TiNi (P$\bar{3}$), under biaxial strain of +2% in the (0001) plane, other dimensions fixed by DFT (r2SCAN) → near-Fermi-level density of states (DOS, window half-width ≈ 0.4 eV) 1.132 states/eV per atom, strain-induced change in total energy 11.55 meV per atom, mean in-plane stress (negative in compression) 6.508 GPa
SbB$_2$N$_3$ (P6$_3$/m) by DFT-LDA (remark: doubtful: it includes the strain energy of another functional's geometry) → formation energy -0.38 eV atom⁻¹
MoTa$_2$O$_8$ (Cmm2) by PET-OMat-S (machine-learned potential) → V/N 14.1 Å3/atom
ScNdSb (I4/mmm) by DFT (PBEsol) → net spin moment 1.61 μB per atom
ordered AlTe$_{0.5}$Se$_{0.5}$ (P$\bar{3}$m1) by HSE06+D3(BJ) (remark: doubtful: it includes the strain energy of another functional's geometry) → formation energy -0.55 eV atom⁻¹
Mo$_6$AlNb (P4/mmm) by DFT (PBEsol) → near-Fermi-level density of states (DOS, window half-width ≈ 0.2 eV) 0.851 states/eV per atom
AlAg$_8$ (C2/m) by TM → formation energy -0.03 eV atom⁻¹
C$_{16}$H$_8$Br$_2$As$_2$O$_2$ (P2$_1$/c) by rVV10 (remark: doubtful: the cells may differ in a second way, such as a distortion that only some of them made, so their differences needn't come from the stated change) → bulk modulus B$_0$ 16 GPa